DFT results

Formula & Space group & experiment & Functional & Remark & Resistivity at 300 K [μΩ cm] \\
\hline
Nb$_4$Rh & No. 166 & - & r²SCAN & - & 23.7 \\
MoNi$_2$Ga & No. 123 & - & r²SCAN & - & 19.1 \\
Cu$_7$Si & No. 225 & - & PBEsol & - & 6.2 \\
Sr4Cd & Pm-3m & - & PBEsol & - & 93.6 \\
Mg$_3$Ga & No. 221 & - & r²SCAN & - & 8.1 \\
Mo$_3$Si$_4$ & No. 139 & - & r²SCAN & - & 37.4 \\
TaTiZnGa & No. 119 & - & r²SCAN & - & 22.5 \\
TaAuAg & No. 129 & - & PBEsol & - & 10.1 \\
TaAu$_5$ & No. 123 & - & PBEsol & doubtful & 11.3 \\
WTi$_2$C$_3$ & No. 8 & - & r²SCAN & doubtful & 161.6 \\
Sc$_3$AgZn$_3$Si$_2$ & No. 189 & - & r²SCAN & - & 24.0 \\
Li$_2$AuGa & No. 216 & - & PBEsol & - & 8.4 \\
ZrTa$_2$Si$_2$ & No. 127 & - & PBEsol & - & 24.3 \\
hexagonal close-packed palladium & - & Pd (Fm-3m): resistivity 10.8 μΩ cm (293 K) & r²SCAN & - & 15.8 \\
VRh$_7$ & No. 225 & - & PBEsol & - & 10.4 \\
LaIrIn$_5$ & No. 123 & - & r²SCAN & - & 15.3 \\